## WNi6Ir [Fmmm]
r²SCAN results
color coordinate L*: 85
color coordinate a*: -1
b* coordinate in CIELAB colour space: 2
C*: 2

## Nb4C2BiAs [P-6m2]
r²SCAN results
color coordinate L*: 79
color coordinate a*: -1
b* coordinate in CIELAB colour space: 5
C*: 5

## Ba2PdCu [P2_1/m]
r²SCAN results
color coordinate L*: 72
color coordinate a*: 3
b* coordinate in CIELAB colour space: 1
C*: 3

## Sc3Cu6Ga5 [Immm]
r²SCAN results
color coordinate L*: 77
color coordinate a*: 4
b* coordinate in CIELAB colour space: 7
C*: 8

## Sc5AsSe4 [Immm]
r²SCAN results
color coordinate L*: 46
color coordinate a*: 23
b* coordinate in CIELAB colour space: -11
C*: 25

## La2TaIr4Si3 [P-4m2]
r²SCAN results
color coordinate L*: 70
color coordinate a*: 2
b* coordinate in CIELAB colour space: -4
C*: 4

## NbPd9Zn2 [P4/mmm]
r²SCAN results
color coordinate L*: 85
color coordinate a*: -3
b* coordinate in CIELAB colour space: 6
C*: 7

## Y2Ir4GaSi3 [P-4m2]
r²SCAN results
color coordinate L*: 77
color coordinate a*: 2
b* coordinate in CIELAB colour space: 2
C*: 3

## MgZr2Ni2 [P4/mbm]
r²SCAN results
color coordinate L*: 77
color coordinate a*: 5
b* coordinate in CIELAB colour space: -2
C*: 5

## FeNi2Zn [Cmmm]
r²SCAN results
color coordinate L*: 80
color coordinate a*: -2
b* coordinate in CIELAB colour space: -4
C*: 4

## Rh3Zn [Cmmm]
r²SCAN results
color coordinate L*: 89
color coordinate a*: 0.00
b* coordinate in CIELAB colour space: 6
C*: 6

## TlGaSnSe3 [Cmcm]
r2SCAN+rVV10 results
color coordinate L*: 69
color coordinate a*: -2
b* coordinate in CIELAB colour space: 0.00
C*: 2

## Y2Zn4GaAl3 [P-4m2]
r²SCAN results
color coordinate L*: 81
color coordinate a*: -2
b* coordinate in CIELAB colour space: 2
C*: 3

## CaIrPtGe2 [P4/nmm]
r²SCAN results
color coordinate L*: 79
color coordinate a*: -1
b* coordinate in CIELAB colour space: 5
C*: 5

## MoCoGa [I4mm]
r²SCAN results
color coordinate L*: 81
color coordinate a*: 0.00
b* coordinate in CIELAB colour space: 2
C*: 2

## BaBiAs [P2_1/m]
r2SCAN+rVV10 results
color coordinate L*: 77
color coordinate a*: 0.00
b* coordinate in CIELAB colour space: 15
C*: 15

## Ca3PdSi3 [C2/m]
r²SCAN results
color coordinate L*: 69
color coordinate a*: -1
b* coordinate in CIELAB colour space: -5
C*: 5

## Sc3Os2Al [P4/mmm]
r²SCAN results
color coordinate L*: 74
color coordinate a*: 1
b* coordinate in CIELAB colour space: -1
C*: 1

## tungsten phosphide (WP) [P-6m2]
r²SCAN results
color coordinate L*: 72
color coordinate a*: 3
b* coordinate in CIELAB colour space: 3
C*: 4

## Sr2GaBiAs [P2_1/m]
r2SCAN+rVV10 results
color coordinate L*: 63
color coordinate a*: -1
b* coordinate in CIELAB colour space: -5
C*: 5

## NbPS [Immm]
r²SCAN results
color coordinate L*: 72
color coordinate a*: -1
b* coordinate in CIELAB colour space: -2
C*: 2

## HfTi3N4 [Cmmm]
r²SCAN results
color coordinate L*: 89
color coordinate a*: -7
b* coordinate in CIELAB colour space: 45
C*: 45

## Sr2AgGa [P4/mmm]
r²SCAN results
color coordinate L*: 80
color coordinate a*: 1
b* coordinate in CIELAB colour space: 6
C*: 6

## Ca5GaBi6 [C2/m]
r2SCAN+rVV10 results
color coordinate L*: 84
color coordinate a*: -1
b* coordinate in CIELAB colour space: 11
C*: 11